Simulation summary

| Formula | Symmetry | System | Theory | Calculated E_gap [eV] |
|---|---|---|---|---|
| Sc2CrF8 | C2/m | (110) surface, 10.2 Å film | DFT-HSE06 | 4.08 |